Computed values

[r2SCAN meta-GGA] low-density amorphous InGaZnO₄ (5.24 g/cm³), In atom (neighbours O at 2.10, 2.21, 2.27, 2.27, 2.27 and 2.43 Å; H at 2.31 Å; nearest metal Zn at 3.01 Å; 2.31 Å from the defect) at an O vacancy with one H 4.1 Å away (charge 0; as H on metal; the missing O was bonded to 2 In and 1 Zn; the metals nearest to the vacant site are In at 1.8 Å, In at 1.9 Å, Zn at 2.2 Å, Zn at 2.5 Å and In at 3.5 Å) (remark: a learned potential made the glass; this form is never the stable one in HSE06): s-orbital spin population in the atom's PAW sphere = 0.006 electrons, np↑ − np↓ within the atomic PAW sphere = 0.003 electrons, d spin density integrated over the atom's PAW sphere = 0.001 electrons
[HSE06 on r2SCAN geometries] non-crystalline In–Ga–Zn oxide with [In]:[Ga]:[Zn] = 2:3:1, H atom (neighbours Ga at 1.62 Å (which has 3 O), Ga at 1.98 Å (4 O); nearest O at 2.58 and 2.62 Å) at an O vacancy holding one H (charge 0; as H on metal; the missing O was bonded to 1 In and 2 Ga; nearest metals Ga at 1.8 Å, Ga at 2.0 Å, In at 2.5 Å, In at 2.6 Å and Ga at 3.5 Å) (remark: a learned potential made the glass; it may ionize in a larger cell; this form is never the stable one in HSE06): s-orbital spin population in the atom's PAW sphere = 0.003 electrons